First-principles data

HfW2O8 (space group P-3m1), sheet, 3 layers; rev-vdW-DF2; calculated band-gap energy 3.72 eV
ordered Cs0.5K0.5C (space group Pnma); hybrid DFT (HSE06); calculated band-gap energy 4.78 eV
Hf2Co2Au (space group P4/mbm), (100)-oriented surface, 6.9 Å thick; hybrid DFT (HSE06); calculated band-gap energy 0.00 eV
Pd10AgAu (space group P4/mmm); HSE03; calculated band-gap energy 0.00 eV